{"compound": "ReGaSi", "space_group": "P4/nmm", "system": "(110) surface, 9.0 Å film", "method": "r2SCAN", "γ_surf [J m⁻²]": 2.14}
{"compound": "Cr2ZrS4", "space_group": "C2/m", "system": "(001) surface, 16.2 Å film", "method": "PBEsol", "γ_surf [J m⁻²]": 0.44}
{"compound": "VRu3Ge2", "space_group": "No. 123", "system": "(101) facet, d_slab = 11.3 Å", "method": "PET-OMat-S (machine-learned potential)", "γ_surf [J m⁻²]": 1.80}
{"compound": "Mn2Fe", "space_group": "No. 12", "system": "(100) facet, d_slab = 13.0 Å", "method": "MEAM (force field)", "γ_surf [J m⁻²]": 1.66}
{"compound": "Ti2Te3", "space_group": "No. 12", "system": "(100) facet, d_slab = 18.0 Å", "method": "HSE06", "remark": "doubtful: it includes the strain energy of another functional's geometry", "γ_surf [J m⁻²]": 0.05}
{"compound": "ScZr7", "space_group": "No. 71", "system": "(010) facet, d_slab = 9.8 Å", "method": "HSE06", "remark": "doubtful: it includes the strain energy of another functional's geometry", "γ_surf [J m⁻²]": 1.92}
{"compound": "TaNbCo2", "space_group": "No. 11", "system": "(010) facet, d_slab = 3.9 Å", "method": "MACE-MPA-0 (machine-learned potential)", "γ_surf [J m⁻²]": 2.35}
{"compound": "Mo5Al3", "space_group": "I4/mcm", "system": "(001) surface, 4.4 Å film", "method": "HSE06", "remark": "doubtful: it includes the strain energy of another functional's geometry", "γ_surf [J m⁻²]": 2.33}
{"compound": "NbAu4Ag", "space_group": "No. 123", "system": "(110) facet, d_slab = 4.1 Å", "method": "PBEsol", "γ_surf [J m⁻²]": 1.46}
{"compound": "SrSn2Te3", "space_group": "No. 71", "system": "(100) facet, d_slab = 9.1 Å", "method": "r2SCAN", "γ_surf [J m⁻²]": 0.26}
{"compound": "fluorite PaO2", "system": "(110) facet, d_slab = 5.7 Å", "method": "PBEsol", "γ_surf [J m⁻²]": 1.55}
{"compound": "W5Mo4", "space_group": "No. 12", "system": "(100) facet, d_slab = 18.9 Å", "method": "PBEsol", "γ_surf [J m⁻²]": 4.12}
{"compound": "ScZr2Zn3", "space_group": "No. 123", "system": "(110) facet, d_slab = 9.3 Å", "method": "PET-MAD-S 1.6 (machine-learned potential)", "γ_surf [J m⁻²]": 1.76}
{"compound": "MgSc3Zn", "space_group": "No. 63", "system": "(110) facet, d_slab = 9.1 Å", "method": "HSE06", "remark": "doubtful: it includes the strain energy of another functional's geometry", "γ_surf [J m⁻²]": 1.28}
{"compound": "CoPtNi2", "space_group": "No. 139", "system": "(100) facet, d_slab = 9.0 Å", "method": "r2SCAN", "remark": "doubtful: it includes the strain energy of another functional's geometry", "γ_surf [J m⁻²]": 2.28}
{"compound": "GaInAs2", "space_group": "Pmc21", "system": "(110) surface, 10.7 Å film", "method": "PBEsol", "γ_surf [J m⁻²]": 0.50}